tetragonal PbCo2Tb5 (I4/mcm); DFT (PBE); volume 25 Å^3/atom
trigonal Al2GaSb3 (P3m1); DFT (PBEsol); volume 29 Å^3/atom